{"compound": "Cu(100) (clean surface)", "system": "reaction SiMe3(NMe2) → SiMe3* + NMe2* (SiMe3(NMe2) = (dimethylamino)trimethylsilane), 1.01 nm² surface unit cell, gas-phase pressure of 10 Pa", "method": "transition-state theory on r²SCAN+rVV10", "remark": "this method missed its lab check on sticking probabilities; a lower path may exist; with estimated vibrations", "log10 of the prefactor of the reaction from the adsorbed state in s⁻¹ (250 °C)": 12.2, "log10 of the rate constant of the reaction from the adsorbed state in s⁻¹ (250 °C)": -3.3}
{"compound": "4H-SiC(0001), with one OH on each top Si atom", "system": "reaction O-H* + MoO2Cl2 → O-MoOCl2(OH)*, 0.98 nm² cell, gas at 10 Pa", "method": "transition-state theory on r²SCAN+rVV10", "remark": "this method missed its lab check on sticking probabilities; a higher saddle may lie on the way; a lower path may exist; an unconfirmed saddle; on the hexagonally stacked one of this polytype's two terraces; with estimated vibrations", "log10 of the prefactor of the reaction from the adsorbed state in s⁻¹ (250 °C)": 10.3, "log10 of the rate constant of the reaction from the adsorbed state in s⁻¹ (250 °C)": -3.4}
{"compound": "W(110) (clean surface)", "system": "reaction HfCl4 → HfCl3* + Cl* at a full inhibitor layer of bis(dimethylamino)dimethylsilane (bound by SiMe2(NMe2)2 → SiC4H12N* + C2H6N*; 1.3 per nm²), less one molecule per cell,, 1.48 nm² surface unit cell, gas-phase pressure of 10 Pa", "method": "transition-state theory on r²SCAN+rVV10", "remark": "not checked against measurements; with estimated vibrations", "log10 of the prefactor of the reaction from the adsorbed state in s⁻¹ (250 °C)": 13.1, "log10 of the rate constant of the reaction from the adsorbed state in s⁻¹ (250 °C)": 10.8}
{"compound": "Ru(0001) (clean surface)", "system": "reaction [C2H5O]* + Hf(NEtMe)4 → NEtMe* + [C2H5O]Hf(NEtMe)3 (Hf(NEtMe)4 = tetrakis(ethylmethylamido)hafnium) at a full inhibitor layer of ethanol (bound by EtOH → C2H5O* + ½ H2; 5.7 per nm²), less one molecule per cell,, 1.57 nm² surface unit cell, gas-phase pressure of 10 Pa", "method": "transition-state theory on r²SCAN+rVV10", "remark": "not checked against measurements; an unconfirmed saddle; the top may be a constrained point on the way into the layer; with estimated vibrations", "log10 of the prefactor of the reaction from the adsorbed state in s⁻¹ (250 °C)": 9.7, "log10 of the rate constant of the reaction from the adsorbed state in s⁻¹ (250 °C)": -2.4}
{"compound": "amorphous SiO2 with 4.1 OH/nm²", "system": "reaction O-H* + HfCp(NMe2)3 → O-Hf(C5H5)(NMe2)2* + HNMe2 (HfCp(NMe2)3 = (cyclopentadienyl)tris(dimethylamido)hafnium) at a full inhibitor layer of 1,2,4-triazole (bound by triazole + OH* → C2H2N3* + H2O; 3.4 per nm²), 1.45 nm² surface unit cell, gas-phase pressure of 10 Pa", "method": "transition-state theory on r²SCAN+rVV10", "remark": "not checked against measurements; from a constrained structure, not a true saddle; one patch of a glass that a learned potential made; the slab has a lower form; with estimated vibrations", "log10 of the prefactor of the reaction from the adsorbed state in s⁻¹ (250 °C)": 10.2, "log10 of the rate constant of the reaction from the adsorbed state in s⁻¹ (250 °C)": -7.1}
{"compound": "amorphous HfO2 with 6.7 OH/nm²", "system": "reaction [C6H5N]H* + Ru(EtCp)2 → [C6H5N]Ru(EtCp)* + EtCpH (Ru(EtCp)2 = bis(ethylcyclopentadienyl)ruthenium) at a full inhibitor layer of aniline (bound by aniline + OH* → C6H6N* + H2O; 4.2 per nm²), less one molecule per cell,, 1.19 nm² surface unit cell, gas-phase pressure of 10 Pa", "method": "transition-state theory on r²SCAN+rVV10", "remark": "not checked against measurements; one patch of a glass that a learned potential made; with estimated vibrations", "log10 of the prefactor of the reaction from the adsorbed state in s⁻¹ (250 °C)": 12.5, "log10 of the rate constant of the reaction from the adsorbed state in s⁻¹ (250 °C)": -14.1}
{"compound": "bare TiN(100) surface", "system": "reaction RuCp2 → C10H9Ru* + H* (by C-H scission, with the H going to the surface's N; RuCp2 = bis(cyclopentadienyl)ruthenium) at a full inhibitor layer of acetic acid (bound by AcOH → C2H3O2* + ½ H2; 5.6 per nm²), less one molecule per cell,, 1.78 nm² surface unit cell, gas-phase pressure of 10 Pa", "method": "transition-state theory on r²SCAN+rVV10", "remark": "not checked against measurements; with estimated vibrations", "log10 of the prefactor of the reaction from the adsorbed state in s⁻¹ (250 °C)": 12.8, "log10 of the rate constant of the reaction from the adsorbed state in s⁻¹ (250 °C)": -3.5}
{"compound": "silicon (100) surface, 2×1 dimer reconstruction, with one hydrogen atom on each dimer atom", "system": "reaction Si-H* + GeCl4 → Si-GeCl3* + HCl, 1.18 nm² surface unit cell, gas-phase pressure of 10 Pa", "method": "transition-state theory on r²SCAN+rVV10", "remark": "this method missed its lab check on sticking probabilities; other bonds change too; with estimated vibrations", "log10 of the prefactor of the reaction from the adsorbed state in s⁻¹ (250 °C)": 13.3, "log10 of the rate constant of the reaction from the adsorbed state in s⁻¹ (250 °C)": -2.0}
{"compound": "amorphous Al2O3 with 7.2 OH/nm²", "system": "reaction OH* + APTES → C9H22NO3Si* + H2O (APTES = (3-aminopropyl)triethoxysilane), 1.11 nm² surface unit cell, gas-phase pressure of 10 Pa", "method": "transition-state theory on r²SCAN+rVV10", "remark": "this method missed its lab check on sticking probabilities; a lower path may exist; crowded by its periodic images; one patch of a glass that a learned potential made; the slab has a lower form; with estimated vibrations", "log10 of the prefactor of the reaction from the adsorbed state in s⁻¹ (250 °C)": 11.9, "log10 of the rate constant of the reaction from the adsorbed state in s⁻¹ (250 °C)": -2.8}
{"compound": "Mo(110) (clean surface)", "system": "reaction TaCl5 → TaCl4* + Cl* at a full inhibitor layer of aniline (bound by aniline → C6H6N* + ½ H2; 2.6 per nm²), less one molecule per cell,, 1.54 nm² surface unit cell, gas-phase pressure of 10 Pa", "method": "transition-state theory on r²SCAN+rVV10", "remark": "not checked against measurements; with estimated vibrations", "log10 of the prefactor of the reaction from the adsorbed state in s⁻¹ (400 °C)": 13.2, "log10 of the rate constant of the reaction from the adsorbed state in s⁻¹ (400 °C)": 7.4}
{"compound": "clean TiSi2(001) with the C54 structure", "system": "reaction [C5H4N]* + Hf(NMe2)4 → NMe2* + [C5H4N]Hf(NMe2)3* (Hf(NMe2)4 = tetrakis(dimethylamido)hafnium) at a full inhibitor layer of pyridine (bound by pyridine → C5H4N* + H*; 3.8 per nm²), 1.57 nm² surface unit cell, gas-phase pressure of 10 Pa", "method": "transition-state theory on r²SCAN+rVV10", "remark": "not checked against measurements; from a constrained structure, not a true saddle; the slab has a lower form; with estimated vibrations", "log10 of the prefactor of the reaction from the adsorbed state in s⁻¹ (250 °C)": 8.1, "log10 of the rate constant of the reaction from the adsorbed state in s⁻¹ (250 °C)": -25.4}
{"compound": "model Ru native oxide: disordered RuO2 overlayer on Ru(0001), 3.8 OH per nm²", "system": "reaction Ru(tmm)(CO)3 → Ru(tmm)(CO)2* + CO (Ru(tmm)(CO)3 = tricarbonyl(trimethylenemethane)ruthenium) at a full inhibitor layer of butanethiol (bound by BuSH + OH* → C4H9S* + H2O; 3.8 per nm²), less one molecule per cell,, 1.57 nm² surface unit cell, gas-phase pressure of 10 Pa", "method": "transition-state theory on r²SCAN+rVV10", "remark": "not checked against measurements; a spectator ligand has slipped on or left its metal; an unconfirmed saddle; one patch of a glass that a learned potential made; the reference layer relaxed to a lower form; with estimated vibrations", "log10 of the prefactor of the reaction from the adsorbed state in s⁻¹ (250 °C)": 12.4, "log10 of the rate constant of the reaction from the adsorbed state in s⁻¹ (250 °C)": -12.1}
{"compound": "amorphous Si3N4 with 4.3×10¹⁴ cm⁻² NH2 and 4.3×10¹⁴ cm⁻² NH", "system": "reaction [C6H4N3]* + HfCp(NMe2)3 → NMe2* + [C6H4N3]Hf(C5H5)(NMe2)2 (HfCp(NMe2)3 = (cyclopentadienyl)tris(dimethylamido)hafnium) at a full inhibitor layer of benzotriazole (bound by benzotriazole + NH2* → C6H4N3* + NH3; 3.4 per nm²), less one molecule per cell,, 1.16 nm² surface unit cell, gas-phase pressure of 10 Pa", "method": "transition-state theory on r²SCAN+rVV10", "remark": "not checked against measurements; its edge-sharing tetrahedra may be unusually reactive; one patch of a glass that a learned potential made; the slab has a lower form; with estimated vibrations", "log10 of the prefactor of the reaction from the adsorbed state in s⁻¹ (250 °C)": 9.0, "log10 of the rate constant of the reaction from the adsorbed state in s⁻¹ (250 °C)": -14.8}
{"compound": "hydroxylated monoclinic ZrO2(-111), with 4.5 bridging OH per nm²", "system": "reaction O-H* + Hf(NEtMe)4 → O-Hf(NEtMe)3* + HNEtMe (Hf(NEtMe)4 = tetrakis(ethylmethylamido)hafnium), 1.33 nm² cell, gas at 10 Pa", "method": "transition-state theory on r²SCAN+rVV10", "remark": "this method missed its lab check on sticking probabilities; includes a rearrangement of the surface; with estimated vibrations", "log10 of the prefactor of the reaction from the adsorbed state in s⁻¹ (250 °C)": 14.4, "log10 of the rate constant of the reaction from the adsorbed state in s⁻¹ (250 °C)": 11.1}
{"compound": "amorphous TiO2 with 4.1 OH/nm²", "system": "reaction Ru(tmm)(CO)3 → Ru(tmm)(CO)2* + CO (Ru(tmm)(CO)3 = tricarbonyl(trimethylenemethane)ruthenium) at a full inhibitor layer of butanethiol (bound by BuSH + OH* → C4H9S* + H2O; 2.7 per nm²), 1.46 nm² surface unit cell, gas-phase pressure of 10 Pa", "method": "transition-state theory on r²SCAN+rVV10", "remark": "not checked against measurements; one patch of a glass that a learned potential made; with estimated vibrations", "log10 of the prefactor of the reaction from the adsorbed state in s⁻¹ (250 °C)": 12.7, "log10 of the rate constant of the reaction from the adsorbed state in s⁻¹ (250 °C)": -6.3}